r2SCAN+U+rVV10 predicts that CaCu₂O₄ (space group I4₁/a) has a computed smallest direct gap of 1.09 eV.
r2SCAN predicts that Be2GaPN4 (space group I-42m) has a computed smallest direct gap of 4.01 eV.
HSE06 predicts that BaMg₂N₂ (space group Pnma) has a computed smallest direct gap of 2.90 eV and a computed energy gap including spin-orbit interaction of 2.89 eV.
HSE06 gives Cs₃TeF (space group Pm-3m) a computed smallest direct gap of 3.16 eV and a computed energy gap including spin-orbit interaction of 2.92 eV.
HSE06 gives Ba2BiV3O11 (space group P21/c) a computed smallest direct gap of 4.46 eV.
HSE06 predicts that Ca₂Cu₃TaO₆ (space group C2/m) has a computed smallest direct gap of 3.36 eV and a computed energy gap including spin-orbit interaction of 3.30 eV.
r2SCAN+rVV10 gives BeGaAsTe (space group R3m) a computed smallest direct gap of 1.28 eV.
HSE06 predicts that BeAl₂O₄ (space group Fd-3m) has a computed smallest direct gap of 8.64 eV. Experimentally, BeAl2O4 (Pnma) has a band gap of 9.0 eV (approximate value).
HSE06 gives LiSrCaMg₂ScN₄ (space group P2₁/m) a computed smallest direct gap of 2.27 eV and a computed energy gap including spin-orbit interaction of 2.26 eV.
HSE06 predicts that InTaF₆ (space group Ia-3) has a computed smallest direct gap of 4.63 eV.
HSE06 gives ThTe₄ (space group P4/nbm) a computed smallest direct gap of 1.36 eV and a computed energy gap including spin-orbit interaction of 0.91 eV.
HSE06 gives BaHf3TiV7O24 (space group P1) a computed smallest direct gap of 2.67 eV, a crystal density of 4.68 g/cm³ and a decomposition energy (negative if stable) of 58 meV per atom.
HSE06 gives ZnIn₂SnN₄ (space group Pmn2₁) a computed smallest direct gap of 1.05 eV, a computed energy gap including spin-orbit interaction of 1.05 eV, a crystal density of 6.75 g/cm³ and a decomposition energy (negative if stable) of 56 meV per atom.
HSE06 predicts that TaNbO₅ (space group Pmc2₁) has a computed smallest direct gap of 3.38 eV.
HSE06 gives Hg₄SeS₃ (space group P-43m) a computed smallest direct gap of 0.19 eV, a computed energy gap including spin-orbit interaction of 0.16 eV, a crystal density of 7.56 g/cm³ and a decomposition energy (negative if stable) of 4 meV per atom.
HSEsol predicts that SrSO4 (space group P21/c) has a computed smallest direct gap of 8.08 eV, a crystal density of 3.92 g/cm³ and a decomposition energy (negative if stable) of -313 meV per atom. Experiment gives SrSO4 (phase not stated) a density of 3.96 g/cm³ (orthorhombic).
HSE06 predicts that AlF₃ (space group P6/mmm) has a computed smallest direct gap of 10.52 eV. As measured, AlF3 (R-3c) has a band gap of 11.0 eV (approximate value).
r2SCAN predicts that Lu₂O₂Te (space group Pnma) has a computed smallest direct gap of 2.87 eV.
HSE06 predicts that PbTi₂O₆ (space group P-31m) has a computed smallest direct gap of 2.90 eV and a computed energy gap including spin-orbit interaction of 2.50 eV.
HSE06 predicts that CdBeS₂ (space group I-42d) has a computed smallest direct gap of 3.56 eV.
r2SCAN+U+rVV10 predicts that BaLa₂NiO₅ (space group P-42₁m) has a computed smallest direct gap of 1.79 eV.
HSE06 predicts that BeSi₂B₂ (space group P6₃mc) has a computed smallest direct gap of 2.22 eV.
HSE06 predicts that Na₃CaCuMo₃O₁₂ (space group Ia-3) has a computed smallest direct gap of 2.70 eV and a computed energy gap including spin-orbit interaction of 2.67 eV.
HSE06 gives KYZrO₄ (space group Pbcm) a computed smallest direct gap of 5.06 eV.